low-density non-crystalline InGaZnO4 (mass density 5.53 g/cm³), O atom (bonded to 2 Ga and 1 Zn at 1.83 to 1.95 Å), non-defective cell, melt-quench realization 5
functional: r2SCAN
remark: such values missed their lab check; a learned potential made the glass
C_Q (e²qQ/h) of ¹⁷O: 4.92 MHz
quadrupole asymmetry parameter η: 0.80

amorphous gallium-zinc oxide (1:2 Ga:Zn), O atom (bonded to 1 Ga and 3 Zn; 3.66 Å from the defect) at interstitial H (charge +1; as a hydroxyl; nearest metals Zn at 2.5 Å, Zn at 2.5 Å, Zn at 2.5 Å, Zn at 2.9 Å and Ga at 2.9 Å)
functional: r2SCAN
remark: such values missed their lab check; a learned potential made the glass
C_Q (e²qQ/h) of ¹⁷O: 1.84 MHz
quadrupole asymmetry parameter η: 0.68

a-InGaZnO (In:Ga:Zn = 4:2:3), O atom (bonded to 1 In, 1 Ga and 1 Zn; 3.03 Å from the defect) at an O vacancy holding one H (charge -1; as H on metal; the missing O was bonded to 3 In and 1 Zn; nearest metals In at 2.2 Å, In at 2.2 Å, Zn at 2.3 Å, In at 2.3 Å and Ga at 3.2 Å)
functional: HSE06 on r2SCAN geometries
remark: such values missed their lab check; a learned potential made the glass; it may ionize in a larger cell; metals trap two of the electrons, and in HSE06 such forms are almost never as stable as charge +1
C_Q (e²qQ/h) of ¹⁷O: 5.08 MHz

amorphous indium-gallium oxide (3:1 In:Ga), O atom (bonded to 1 In and 2 Ga; 2.29 Å from the defect) at interstitial H (charge -1; as H on metal; nearest metals In at 1.8 Å, In at 1.9 Å, Ga at 2.8 Å, Ga at 3.0 Å and Ga at 3.7 Å)
functional: HSE06 on r2SCAN geometries
remark: such values missed their lab check; a learned potential made the glass; usually not the lowest form at this charge
C_Q (e²qQ/h) of ¹⁷O: -5.81 MHz

a-InGaZnO (In:Ga:Zn = 1:1:2), O atom (bonded to 1 In, 1 Ga and 2 Zn; 3.75 Å from the defect) at an O vacancy (charge +2; the missing O was bonded to 2 In and 1 Ga; nearest metals In at 2.2 Å, Ga at 2.5 Å, In at 2.5 Å, Zn at 3.4 Å and In at 3.9 Å)
functional: r2SCAN
remark: such values missed their lab check; a learned potential made the glass; includes a lasting rearrangement of the glass
C_Q (e²qQ/h) of ¹⁷O: -2.05 MHz
quadrupole asymmetry parameter η: 0.81

amorphous In-Ga-Zn oxide (In:Ga:Zn = 3:1:2), O atom (bonded to 3 In at 2.07 to 2.14 Å), defect-free, quenched sample 1
functional: r2SCAN with semicore states
remark: such values missed their lab check; a learned potential made the glass
C_Q (e²qQ/h) of ¹⁷O: 4.98 MHz